RPBE-D3//r2SCAN+rVV10 predicts that SiH2(NMe2)2 adsorbed on β-Si3N4(0001) with 6.0 NH2 and 6.0 NH per nm² (adsorbed as the whole molecule, 0.67 per square nanometre) (remark: not checked against measurements) has a binding energy to the surface (negative if bound) of -0.58 eV.
transition-state theory on PBEsol with r2SCAN+rVV10's prefactor gives a single Ru adatom on Mo(110) with Sb in a quarter of its top layer (remark: not checked against measurements; the adatom is partly embedded, or the surface buckles under it; the added element's arrangement is assumed; the prefactor is assumed, and may be tenfold off) an adatom-surface atom exchange rate per path at 25 °C of 3.1e+07 s⁻¹, an adatom-surface atom exchange rate per path at 100 °C of 2.9e+08 s⁻¹, an adatom-surface atom exchange rate per path at 250 °C of 3.6e+09 s⁻¹ and an adatom-surface atom exchange rate per path at 400 °C of 1.5e+10 s⁻¹.
PBEsol ΔSCF on r2SCAN+rVV10 geometries gives a surface Hf atom (bonded to 6 O, and to N of the adsorbate; 0.9 Å below the adsorbate-free surface's top heavy atom) beside reacted SiMe2(NMe2)2 (split into C4H12NSi (on Hf and O) and C2H6N (on Hf)) on bare, unpassivated (-111) surface of the monoclinic polymorph of HfO2 (θ = 0.76 nm⁻²) (remark: its lab check passed, but had no case like this; other products may be lower; less sure for a transition metal in a compound) a Hf 4f7/2 binding energy shift relative to the substrate peak of 0.25 eV.
r2SCAN on HSE06 geometries predicts that N_i in beta-gallia (charge 0, spin 1/2, about C1 symmetry, nucleus: Ga with 1 N at 1.94 Å and 5 O at 1.95 to 2.15 Å, 1.94 Å from the atom with the most spin) (remark: the isotropic part lacks core polarization; in a test radical the isotropic part was over 25% off the all-electron value) has a gallium-69 contact hyperfine constant of -123 MHz and an anisotropic part (A∥ − a_iso)/2 of the ⁶⁹Ga hyperfine interaction of 2.19 MHz.
r2SCAN+rVV10 gives the removal of one surface atom as CuBr2(g) on clean Cu(111) surface after uptake of 9.1 Br atoms/nm² (surface unit cell of 0.66 nm²) (remark: not checked against measurements; a rebuilt layer, which a real surface needn't reach; an upper bound) an E_rem, lowest value among the sites found, any ligands sourced from the surface of 1.23 eV.
ωB97M-V//r2SCAN+rVV10 gives (cyclopentadienyl)indium adsorbed on a full inhibitor layer of (dimethylamino)trimethylsilane (bound by SiMe3(NMe2) + H* → SiC3H9* + C2H7N; 2.8 per nm²) on a-SiO2 (4.1 OH/nm²) (1.45 nm² surface unit cell) (remark: not checked against measurements; one patch of a glass that a learned potential made; the slab has a lower form) a molecular adsorption energy (negative if bound) of -0.52 eV.
DFT-PBEsol gives wurtzite GaN:Ca (12.5% of cation sites) with compensating N vacancies (4.17% of N sites) (zero stress, one Ga42Ca6N46 SQS supercell, coherent switching path through the planar layered-hexagonal structure) (remark: not checked against measurements) an energy barrier to polarisation reversal, ΔEb of 315.8 meV per formula unit, an energy of the switched state referenced to the as-built state, dopants staying on the same sites of -5.5 meV per formula unit and a half of the polarisation reversal 2P_s along the c-axis of 113.3 μC/cm2.
LAK on r2SCAN geometries gives an O vacancy (charge +1; the missing O was bonded to 1 In and 2 Ga; nearest metals Ga at 1.6 Å, Ga at 2.8 Å, In at 2.8 Å, In at 2.9 Å and Zn at 3.2 Å) in In-Ga-Zn oxide (amorphous, 1:2:1 metal atomic ratio) (remark: not checked against measurements; a learned potential made the glass; this form is never the stable one in HSE06) a square root of the second central moment of the full EPR spectrum due to In, Ga and H hyperfine interactions of 135.2 mT, an overall ESR hyperfine broadening from In, Ga and H nuclei (standard deviation σ, single dominant nucleus excluded) of 17.0 mT and a normalized participation ratio of the spin density (~170-atom cell) of 0.024.
RPBE on rescaled rev-vdW-DF2 geometries predicts that F_Si defect 0.5 Å beneath the Si/Ti-terminated (131) surface of C54 TiSi2 (lattice parameters a < b < c) (remark: the same calculation in rev-vdW-DF2 missed its lab check on pure metals; metastable, as the impurity lies over 1 eV lower away from the site) has a F_Si defect formation energy with chemical potentials fixed by gas-phase HF minus ½ H2 for F and the elemental solid for Si of 0.94 eV and an energy of the impurity at this site relative to the same kind of site 4.6 Å deep (negative means more stable here) of -1.30 eV.
harmonic transition-state theory on optB88-vdW//rev-vdW-DF2 gives the reaction Al(CH3)2* + TiF4* → Al(CH3)2F* + TiF3* on Al-terminated Al3Ti(110) (remark: the same calculation in rev-vdW-DF2 missed its lab check on barriers; the saddle has no imaginary mode on a rigid slab) a 200 °C forward rate constant per site at unit coverages, log10(k/s⁻¹) of 6.1, a 300 °C forward rate constant per site at unit coverages, log10(k/s⁻¹) of 7.2, a 400 °C forward rate constant per site at unit coverages, log10(k/s⁻¹) of 8.0 and a common logarithm of the rate constant of the back reaction in s⁻¹ per site, at 300 °C and unit coverages of 11.0.
PBEsol ΔSCF on HSE06 geometries predicts that a Si atom (bonded to 4 Si at 2.34 to 2.41 Å; 1.7 Å into the Si from the interface) in a stack of Al2O3-on-silicon system with (001) substrate orientation (remark: atoms' shifts narrowly missed their lab check; one small model of the interface; the frozen core made Si's shifts 12% too large in test molecules) has a Si 2p XPS peak shift towards higher binding energy from the average position inside the elemental silicon of -0.17 eV, an initial-state Si 2p core-level shift with respect to the average line position in the Si interior of -0.20 eV and a screening contribution to the Si 2p binding energy shift relative to the average in the interior of the Si layer of 0.03 eV.
RPBE//r2SCAN+rVV10 predicts that the reaction GeH3CH3(g) → GeH2CH3* + H* (dissociative adsorption) at neighbouring atoms of two dimers in one row (bare Si and bare Si) on clean silicon (001) surface with a 2×1 reconstruction (surface cell area 2.36 nm²) (remark: r2SCAN+rVV10 missed its lab check on barriers; other bonds change too; the product isn't quite the equation's) has a barrier for the reverse reaction of 1.64 eV.
HSE06 on r2SCAN+rVV10 geometries gives a free-standing (110) film of 4 cation layers cut from polar orthorhombic (Pca21) ZrO2 (polar axis c, bare) (remark: not checked against measurements) a surface energy γ (mean of both faces) of 1.45 J/m², an energy with respect to the bulk monoclinic (P21/c) phase of 905.4 meV per cation, a polymorph energy of the bulk from which the slab was cut, measured from the monoclinic (P21/c) bulk of 62.7 meV per cation and a size of the vacuum-level shift from one face to the other of 0.00 eV.
r2SCAN+rVV10 predicts that SF6(ads) on clean Co(0001) (adsorbed as the whole molecule, 1.19 per square nanometre) (remark: at best metastable, as a reacted form is lower in r2SCAN+rVV10) has a net Bader charge of the adsorbate of -0.07 e, an adsorption-induced work function change of -0.19 eV and an absolute Hirshfeld spin moment of the adsorbate of 0.03 Bohr magnetons.
dielectric-dependent range-separated hybrid r2SCAN gives Ge on Sn's site in free-standing monolayer SnO a stable defect charge q (EF = midgap) of 0.00 e, a most positive thermodynamically stable charge of 2 e and a lowest accessible stable charge state q of 0.00 e.
LDA on r2SCAN geometries gives slip on (010) with slip vector [100] in tantalum monophosphide in #109 (cut between adjacent atomic planes with a spacing of 1.66 Å) (remark: not checked against measurements) a γ_usf, relaxed parallel as well as perpendicular to the slip plane of 2637 mJ/m².
LAK on r2SCAN geometries gives an In atom (bonded to 6 O at 2.15 to 2.36 Å) in In-Ga-Zn oxide (amorphous, 2:2:1 metal atomic ratio) (melt-quench model no. 7, without defects) (remark: such values missed their lab check, which had only other elements; a learned potential made the glass) a nuclear quadrupole interaction constant C_Q(¹¹⁵In) of 99 MHz.
PBE0-D3(BJ) on r2SCAN+rVV10 geometries gives one HCl molecule in Si28B6P4O75 model of BPSG with three B and two P for every 14 Si (remark: not checked against measurements; the glass is a bond-switching model; for the intact gas, which may also react with the glass; in some cells the gas reacts beyond the saddle, or the top is approximate, as no saddle converged) a median percolation barrier for permeation through 5 glass cells, each measured from the free gas of 1.02 eV and a median diffusion activation energy ED (5 cells, maximum along the most favourable pathway through the glass, measured from the most stable site) of 1.53 eV.
DFT-PBEsol predicts that Rh6 cluster adsorbed on clean GaN(10-10) (lowest-energy structure found, unreacted with the surface) (remark: the same calculation in r2SCAN+rVV10 missed its lab check; a larger cell may hold a lower, longer shape; the flat form isn't level) has an Eb = [n E_adatom/slab − E_cluster/slab − (n − 1) E_slab]/n of 1.27 eV, an energy to remove one atom from the cluster as an isolated adatom of 1.84 eV, a per-atom energy with the bulk metal as zero of 1.65 eV, a per-atom atomisation energy of the adsorbed cluster into gas-phase atoms, leaving the clean slab of 5.02 eV, a binding energy relative to separate adsorbed clusters of 4 and 2 atoms (positive if bound) of 2.01 eV and a binding energy relative to separate adsorbed clusters of 3 and 3 atoms (positive if bound) of 2.13 eV.
RPBE on rev-vdW-DF2 geometries predicts that Nb/1H-TaS2 free-standing monolayer with one S2 double vacancy, both S atoms of a column removed (one Nb atom) (remark: the same calculation in r2SCAN+rVV10 missed its lab check) has a transition-state energy for penetration relative to the free atom of -2.99 eV and an energy relative to an adatom on the pristine sheet at the transition state for passing through of 2.82 eV.
rev-vdW-DF2 gives Mo(CH3NCH2) adsorbed on Si-terminated hexagonal MoSi2(10-11) (remark: this method missed its lab check) an energy of formation from Mo(s), CH4(g), NH3(g) and H2(g) of 2.04 eV.
r2SCAN-D4//ωB97X-D3(BJ) predicts that dissociative ionization of gaseous SeOF3 into SeOF2 + F⁺ + 2 e⁻ by electron impact (remark: not checked against measurements) has a 0 K thermochemical threshold energy of 18.68 eV.
ωB97M-V//ωB97X-D3(BJ) gives the gas-phase ion-pair formation e⁻ + SiMe3(OH) → SiMe3⁺ + OH⁻ + e⁻ (remark: not checked against measurements) a 0 K thermochemical threshold energy of 9.99 eV.
r2SCAN+rVV10 predicts that a single Mo adatom on a (1×1) Mo monolayer on Ru(0001) (remark: not checked against measurements; the added element's arrangement is assumed) has an Ed (hopping, easiest direction) of 0.306 eV.
PBE0-D3(BJ)//ωB97X-D3(BJ) predicts that the gas-phase dissociation Ga(EtCp)Me2 → GaMe2 + EtCp (remark: not checked against measurements) has a BDE(0 K) of 2.85 eV.
r2SCAN+rVV10//rev-vdW-DF2 predicts that PH2 adsorbed on Al/Rh-terminated RhAl(110) (remark: the same calculation in rev-vdW-DF2 missed its lab check) has a formation energy with PH3(g) and H2(g) as reference states of -1.93 eV.
r2SCAN+rVV10 predicts that the clean (10-10) surface of AlN following HBr adsorption to a coverage of 4.3 molecules/nm² (surface unit cell of 0.93 nm²) has an initial mean Bader charge of surface Al later bonded to 1 added Br of 2.43 e, a Q_Bader (mean, after modification) of surface Al bonded to 1 added Br of 2.48 e, a mean d(Al–N) of intact back bonds, pre-modification, surface Al receiving 1 added Br of 1.810 angstrom and an avg. Al-N back bond length, modified surface, intact bonds, surface Al with 1 added Br of 1.883 angstrom.
r2SCAN+rVV10 gives the etch step (*Ge)2(*GeH)GeH + N2O(g) → (*Ge)(*GeH)GeH-O-*Ge + N2(g) (N2O inserting O into the Ge-Ge back bond) on H-terminated Ge(100)-(2×1), one H per dimer atom (surface unit cell of 1.28 nm²) a zero-point energy correction to the pre-reaction adsorption energy of 0.02 eV.
rev-vdW-DF2 predicts that the reaction acac* + HI* → Hacac* + I* on Rh(111) (Hacac: acetylacetone (enol), acac: acetylacetonate) (remark: this method missed its lab check; no saddle, as the path falls straight to the products; the top lies below the separated reactants or products) has a ΔE_max of the proposed path vs. separately adsorbed reactants of -0.10 eV.
LAK gives interstitial O in a stack of orthorhombic Hf0.5Zr0.5O2 between TiN(111) electrodes with 5.6 more O per nm² (depth in electrode 2.6 Å (from interface 1), sheet density 6.3×10¹³ cm⁻²) (remark: one site in one model; the oxide holds a little charge at the Fermi level; only its sign was checked against measurements) a change in electron barrier height, ΔΦB,n (positive = higher EWF) of 0.03 eV.
r2SCAN ΔSCF on r2SCAN+rVV10 geometries predicts that an F atom (bonded to Al of the surface) of intact adsorbed SF4 on a-Al2O3 (7.2 OH/nm²) (θ = 0.90 nm⁻²) (remark: its lab check passed, but had no case like this; one small patch, and a learned potential made the glass; the surface is metastable, as it has a lower form; partly dissociated, with a bond stretched by over 18%; at best metastable, as a reacted form is lower) has a F 1s BE (vs. E_vac of the adsorbate-free surface, one-point calibration to experiment) of 690.64 eV.
r2SCAN with HSE06 band edges gives Cu_i in cubic yttrium(III) oxide in #206 (remark: a lower state may be missing; less sure for a partly filled d or f shell; the carriers may be the host's own; a charge may not be stable; the host's gap may be too narrow) a (+3/+2) defect level above the top of the valence band of 0.65 eV and a (+3/+2) defect level below the bottom of the conduction band of 5.00 eV.